1. amorphous InGaZnO4 with 6.9 OH groups/nm², C atom (in a molecule with no bond to the surface; bonded to 3 H and Si; one of 3 alike) of intact adsorbed SiMe3(NMe2), 0.86 nm⁻² coverage: HSE06 ΔSCF on r²SCAN+rVV10 geometries (remark: not checked against measurements; one small patch, and a learned potential made the glass; the surface is metastable, as it has a lower form) C 1s core-level shift relative to C bonded to 3 H and one Si in gas-phase SiMe3(NMe2) -1.07 eV